Zn2AsI in I-42d
functional: r2SCAN+rVV10
electron effective mass mn* (density of states): 0.14 m₀
effective DOS Nc (T = 300 K): 1.3e+18 cm^-3
energy separation between the two lowest conduction bands: 0.70 eV
mh*: 0.58 m₀
hole DOS effective mass: 2.0 m₀
NV (300 K): 7.1e+19 cm^-3

CaMg30NiO32 in P4/mmm
functional: r2SCAN+U
hole effective mass in the ab plane: 6.1 m₀
mh* along c: 46 m₀

BaSr2Y2Cu2PtO10 in Cm
functional: r²SCAN
44 component of the elastic stiffness tensor in Voigt notation: 41.2 GPa
55 component of the elastic stiffness tensor in Voigt notation: 59.2 GPa
66 component of the elastic stiffness tensor in Voigt notation: 38.3 GPa
15 component of the elastic stiffness tensor in Voigt notation: -29.6 GPa
25 component of the elastic stiffness tensor in Voigt notation: 4.4 GPa
35 component of the elastic stiffness tensor in Voigt notation: -3.7 GPa

GeSeF in C2/m
functional: r2SCAN+rVV10
Vzz(Ge): 6.30 ×10²¹ V/m²
EFG asymmetry (Ge): 0.95
magnitude of e²qQ/h at the Ge site: 29.8 MHz
maximum germanium nuclear quadrupole resonance (NQR) frequency: 4.59 MHz
Vzz(Se): -43.2 ×10²¹ V/m²
EFG asymmetry (Se): 0.37

Sr2Ni2Rh in Immm
functional: r²SCAN
remark: metallic, and in good metals electrons carry most of the heat
bulk-to-shear modulus ratio: 2.20
longitudinal wave velocity: 4.01 km/s
transverse sound velocity: 2.13 km/s
mean sound speed: 2.38 km/s
TD: 258 K
minimum lattice thermal conductivity κ_min: 0.61 W/mK

GaSeS in P1
functional: r2SCAN+rVV10
E_form: -0.55 eV/atom

Ba3BiAs in P2_1/c
functional: r2SCAN+rVV10
mean Bader charge on barium atoms: 1.24 e
mean Bader charge on bismuth atoms: -1.83 e
mean Bader charge on arsenic atoms: -1.88 e

Y4Zn2InAl in R-3m
functional: r²SCAN
EFG asymmetry (Al): 0.00
magnitude of e²qQ/h at the Al site: 0.150 MHz
maximum aluminum nuclear quadrupole resonance (NQR) frequency: 0.045 MHz

Sr3Au9Sn2 in Immm
functional: r²SCAN
plasma energy: 4.00 eV
rms Fermi velocity ⟨v_F²⟩^(1/2): 7.15 ×10⁵ m/s
ρλ: 23.7 ×10⁻¹⁶ Ω m²
minimum unscreened plasma frequency: 3.86 eV
maximum plasma energy ħω_p: 4.26 eV
ρλ along the most favorable axis: 21.0 ×10⁻¹⁶ Ω m²

Y2H2TeSe in P-3m1
functional: r²SCAN
Vzz(Y): 3.89 ×10²¹ V/m²
EFG asymmetry (Y): 0.00
Vzz(H): -0.41 ×10²¹ V/m²
EFG asymmetry (H): 0.00
magnitude of e²qQ/h at the H site: 0.029 MHz
maximum hydrogen nuclear quadrupole resonance (NQR) frequency: 0.021 MHz

Y4Ga5Ge2 in P2/m
functional: r²SCAN
E_form: -0.71 eV/atom

ScVPt6 in P4/mmm
functional: r²SCAN
resistivity–mean free path product along the worst axis: 28.2 ×10⁻¹⁶ Ω m²

Mo2Co3Si in P6_3/mmc
functional: r²SCAN
C_abs/V of a small sphere in water (400–700 nm): 8.8 μm²/μm³
C_abs/V of a small sphere in water (700–1350 nm): 3.2 μm²/μm³

Sr3In2O6 in I4/mmm
functional: r²SCAN
G-modulus: 37.9 GPa
tensile modulus: 102 GPa
Poisson's ratio: 0.34
D_calc: 5.65 g/cm^3
hydrostatic bulk modulus: 106 GPa
universal anisotropy index A^U: 1.7

PbAu2S4 in I4_1/a
functional: r²SCAN
mean Bader charge on lead atoms: 1.14 e
mean Bader charge on gold atoms: 0.43 e
mean Bader charge on sulfur atoms: -0.50 e

MnU2N3 in Immm
functional: r²SCAN
on-site magnetic moment m_Mn: -2.29 μB
on-site magnetic moment m_U: 1.61 μB

Zn3TeO6 in R-3
functional: r²SCAN
E_form: -1.44 eV/atom

LaPd3Al2 in P6/mmm
functional: r²SCAN
magnitude of e²qQ/h at the Pd site: 66.2 MHz
maximum palladium nuclear quadrupole resonance (NQR) frequency: 19.5 MHz
Vzz(Al): -2.44 ×10²¹ V/m²
EFG asymmetry (Al): 0.00
magnitude of e²qQ/h at the Al site: 8.64 MHz
maximum aluminum nuclear quadrupole resonance (NQR) frequency: 2.59 MHz

Na2CdGeF8 in Cmmm
functional: r²SCAN
nearest-neighbour Ge–F distance: 1.79 Å
nearest-neighbour Cd–F distance: 2.05 Å
nearest-neighbour Na–F distance: 2.21 Å

Nb2Co2InSb in I-42d
functional: r²SCAN
Vzz(Nb): 2.09 ×10²¹ V/m²
EFG asymmetry (Nb): 0.89
magnitude of e²qQ/h at the Nb site: 16.1 MHz
maximum niobium nuclear quadrupole resonance (NQR) frequency: 2.51 MHz
Vzz(Co): 1.25 ×10²¹ V/m²
EFG asymmetry (Co): 0.74

CoRh2Pd in R3m
functional: r²SCAN
mean Bader charge on cobalt atoms: 0.38 e
mean Bader charge on rhodium atoms: -0.16 e
mean Bader charge on palladium atoms: -0.07 e

LuTi2Ga4 in I4/mmm
functional: r²SCAN
largest on-site spin moment (sphere-integrated): 0.71 μB

LaPtCuGa2 in P4/nmm
functional: r²SCAN
ε″ (interband, 3 eV): 7.5
ε″ (interband, 5 eV): 7.3

PdCu2Zn in P4/mmm
functional: r²SCAN
G-modulus: 65.4 GPa
tensile modulus: 173 GPa
Poisson's ratio: 0.32
D_calc: 9.72 g/cm^3
hydrostatic bulk modulus: 160 GPa
universal anisotropy index A^U: 0.92

Tl2Cr2USe6 in C2/m
functional: r2SCAN+rVV10
absolute difference between majority- and minority-spin VBM energies: 0.47 eV
opposite-spin conduction band edge above the CBM: 1.10 eV

Mn3Nb(PO4)4 in P1
functional: HSE06
calculated band gap: 1.74 eV

BiSbS3 in Pnma
functional: r2SCAN+rVV10
n(S 3p) per atom summed over filled states: 4.6
sulfur 3p band centre (filled states only, valence band top at zero): -2.31 eV

Bi2S6O21 in P-1
functional: r2SCAN+rVV10
hole mass along an axis tilted 2° from [10−1]: 15 m₀
hole mass mh along the reciprocal axis b*: 43 m₀

HgMn2SnCl8 in P2/m
functional: r2SCAN+U+rVV10
calculated min. direct gap: 2.16 eV
calculated band gap in the presence of spin-orbit coupling: 1.79 eV

Sr4Ni3O9 in P321
functional: r2SCAN+U
NV (300 K): 1.1e+21 cm^-3
VB1–VB2 splitting in the spin channel of the VBM: 0.00 eV
ΔE to VB top of opposite spin: 0.00 eV

Hf4Ir2In5 in P2/m
functional: r²SCAN
ħω_p (intraband, unscreened): 3.64 eV
smallest eigenvalue of the unscreened plasma frequency tensor: 2.22 eV
lowest plasmon frequency: 13.93 eV
solar absorptance at zero transmittance: 42 %
VLT (10 nm film): 22 %
width of the photon-energy range with hyperbolic dispersion: 0.00 eV

Sc5CrRu6 in Immm
functional: r²SCAN
n(Sc 3d) per atom summed over filled states: 1.8
occupied Sc 3d band center relative to the Fermi level: -1.95 eV
n(Cr 3d) per atom summed over filled states: 4.9
occupied Cr 3d band center relative to the Fermi level: -2.15 eV
n(Ru 4d) per atom summed over filled states: 7.5
occupied Ru 4d band center relative to the Fermi level: -1.92 eV